First-principles data

Crystal, Space group, Functional, Elongation of the equilibrium shape, Flatness of the equilibrium shape, Share of the equilibrium shape on its main form of face [%], Mean surface energy of the equilibrium shape [J/m²], Formation energy of a 5 nm particle [eV per atom], Sphericity of the equilibrium shape
CuMg2AlSe4, I-42m, r2SCAN+rVV10, 1.07, 1, 29, 0.65, -0.953, 0.94
Fe6Ga2B, P-62m, DFT (r2SCAN), 1.131, 1, 41, 1.97, 0.037, 0.95
Sc3SiTe2, C2/m, DFT (r2SCAN), 1.01, 1, 67, 0.57, -1.071, 0.81
Ti2TaSn, Cmcm, DFT (r2SCAN), 1.14, 1.1, 34, 1.86, -0.033, 0.94